First-principles data

CoPt in R3m, (11-20) surface, 6.7 Å film; r2SCAN; mean density of states in a window of roughly ±0.2 eV centred on E$_{F}$: 0.873 states/eV per atom; spin polarisation in the vicinity of the Fermi level: -42.35 %; maximum local spin moment: 2.241 μ_B
Y$_{2}$CN$_{2}$O$_{2}$ in P$\bar{3}$m1, (11$\bar{2}$0) surface plane, 9.2 Å thick film; HSE06; calculated smallest valence-to-conduction band gap at the same k-point: 4.047 eV
BaLaAu$_{4}$, (11$\bar{2}$0)-cut slab, slab thickness of about 7 Å, indexed in the ordered cell, Au atoms nearest the surface replaced with Cu; AM05; mean density of states in a window of roughly ±0.2 eV centred on E$_{F}$: 0.568 states/eV per atom
EuIrSn$_{2}$ in Cmcm; r2SCAN; volume per atom: 23.2 Å3/atom
NaRhSe$_{2}$ in R$\bar{3}$m, Ni dopant on a Rh site (Ni$_{Rh}$), 1 out of 7; r2SCAN; substitution energy: 0.79 eV
Cu2O3 in Fdd2, (010) surface, 5.9 Å film; LDA+U (remark: doubtful: it includes the strain energy of another functional's geometry); surface energy γ: 1.64 J/m^2
Heusler Co$_{2}$MnGa in Fm$\bar{3}$m, Mo dopant on a Co site (Mo$_{Co}$), 1 out of 16; PBEsol (remark: doubtful); mean density of states in a window of roughly ±0.4 eV centred on E$_{F}$: 0.751 states/eV per atom; spin polarisation in the vicinity of the Fermi level: 48.09 %; total magnetization of the cell: 29.89 μ_B; maximum local spin moment: 2.647 μ_B
LaY$_{2}$Sc$_{2}$ in P4/mbm, (101) surface plane, 11.5 Å thick film; PBEsol; work function φ: 3.07 eV
ordered NiGa$_{0.8}$Al$_{0.2}$ in P4/mmm, (110) surface plane, 8.2 Å thick film; vdW-DF2; calculated bandgap energy: 0.00 eV
ZrPt$_{4}$Pd in Cmcm; r2SCAN+SOC; mean density of states in a window of roughly ±0.4 eV centred on E$_{F}$: 0.610 states/eV per atom
Zr$_{10}$Ga$_{3}$Bi$_{3}$ in P$\bar{6}$2m, neutral antisite Bi on the Zr sublattice (Bi$_{Zr}$) (next to 3 Bi, 2 Ga and 10 Zr), 32-atom supercell, referenced to the pure elements; LDA (remark: doubtful: it includes the strain energy of another functional's geometry); defect formation energy: 1.63 eV
YRh$_{2}$Zn$_{2}$ in P4/mbm, (100) surface plane, 14.4 Å thick film; PBEsol; surface energy γ: 1.93 J/m^2
Nb$_{2}$RuTe$_{4}$ in C2/m, (110) surface plane, 10.6 Å thick film; HSE06 (remark: doubtful); electron affinity χ: 4.54 eV
TiNbWO8 in Amm2, Zr substituting for Nb, 1 in 4; r2SCAN; spin polarisation in the vicinity of the Fermi level: -59.84 %
TiCrIr6 in P-6m2, Ni substituting for Ir (site 2 of 2), 1 in 18; MACE-MPA-0 (machine-learned potential); substitution energy: 0.32 eV
ordered Ga$_{0.2}$Al$_{0.8}$N in I4/m; PET-OMat-S (machine-learned potential); volume per atom: 8.7 Å3/atom
Cr$_{2}$Rh$_{2}$C in R$\bar{3}$m; PBEsol; mean density of states in a window of roughly ±0.2 eV centred on E$_{F}$: 0.870 states/eV per atom
MgY8S4 in I4/m, (101) surface, 3.7 Å film; SOGGA (remark: doubtful: it includes the strain energy of another functional's geometry); surface energy γ: 1.32 J/m^2
RuBiAs in P21/c, (010) surface, 6.4 Å film; r2SCAN; mean density of states in a window of roughly ±0.2 eV centred on E$_{F}$: 0.569 states/eV per atom
Mn$_{2}$PtPd in Pmmm; PBEsol (remark: not the ground state); volume per atom: 14.4 Å3/atom
Sr$_{2}$Ir$_{3}$PtGa$_{4}$ in P$\bar{4}$m2; PBEsol; mean density of states in a window of roughly ±0.4 eV centred on E$_{F}$: 0.375 states/eV per atom
NbMoS$_{2}$Se$_{2}$ in Pm; r2SCAN+rVV10; mean density of states in a window of roughly ±0.4 eV centred on E$_{F}$: 0.347 states/eV per atom
ZrSn$_{4}$S$_{7}$Se$_{3}$ in P3m1, As dopant on a Se site (As$_{Se}$) (site 1 of 3), 1 out of 9; HSE06+D3(BJ) (remark: doubtful: a missing or small moment may come from starting with too little spin, or none); calculated widest gap in the density of states around E$_{F}$: 0.516 eV; total magnetization of the cell: 0.000 μ_B; maximum local spin moment: 0.000 μ_B
CrNi$_{7}$ in Fm$\bar{3}$m, Pd dopant on a Ni site (Pd$_{Ni}$) (next to 12 Ni), 1 out of 28; r2SCAN; mean density of states in a window of roughly ±0.4 eV centred on E$_{F}$: 1.204 states/eV per atom; spin polarisation in the vicinity of the Fermi level: -25.01 %; total magnetization of the cell: 28.1 μ_B; maximum local spin moment: 2.779 μ_B
Mg$_{6}$Ga$_{5}$Al in Immm, (001) surface plane, 19.2 Å thick film; r2SCAN (remark: doubtful); mean density of states in a window of roughly ±0.2 eV centred on E$_{F}$: 0.360 states/eV per atom
ordered MgSe$_{0.5}$Te$_{0.5}$ in P4/mmm; HSE06 (remark: doubtful); m$_{h}$* (harmonic average over directions): 0.360 mₑ
ScBiO$_{3}$ in P2$_{1}$/c, (001) surface plane, 15.0 Å thick film; HSE06; calculated bandgap energy: 4.07 eV
Fe$_{3}$CoNi in P4mm; PBEsol (remark: without LO-TO splitting); highest phonon wavenumber at q = 0 (without LO–TO splitting): 325 cm^-1
Ca$_{3}$NiIn$_{3}$Ge$_{2}$ in P$\bar{6}$2m; HSE06 (remark: doubtful: it includes the strain energy of another functional's geometry); formation energy per atom: -0.52 eV/atom
Co$_{3}$Ni in R$\bar{3}$m, (11$\bar{2}$0) surface plane, 6.1 Å thick film; r2SCAN+rVV10; mean density of states in a window of roughly ±0.2 eV centred on E$_{F}$: 0.820 states/eV per atom; spin polarisation in the vicinity of the Fermi level: -71.06 %; maximum local spin moment: 2.098 μ_B
Cu6InSn in P-6m2, (11-20) surface, 13.6 Å film; BEEF-vdW; mean density of states in a window of roughly ±0.2 eV centred on E$_{F}$: 0.344 states/eV per atom
ordered Ca$_{3}$Ga$_{0.5}$Al$_{0.5}$ in I4/mmm; vdW-DF3-opt1; mean density of states in a window of roughly ±0.2 eV centred on E$_{F}$: 0.818 states/eV per atom